DFT results

PBEsol on r2SCAN geometries gives dissolved Rh in ZrN [Fm-3m] (rich limits set by the pure elements or spontaneous vacancies, ignoring other compounds) (remark: the same calculation in r2SCAN missed its lab check) an activation energy for Zr-vacancy-mediated diffusion at equilibrium under Zr-rich conditions, referenced to the most stable site of 7.37 eV, an activation energy for N-vacancy-mediated diffusion at equilibrium under Zr-rich conditions, referenced to the most stable site of 3.28 eV, an activation energy for Zr-vacancy-mediated diffusion at equilibrium under N-rich conditions, referenced to the most stable site of 2.63 eV and an activation energy for N-vacancy-mediated diffusion at equilibrium under N-rich conditions, referenced to the most stable site of 10.43 eV.